MnPtF6 [R-3] by r2SCAN meta-GGA (remark: not the ground state) -> formation enthalpy -2.1 eV per atom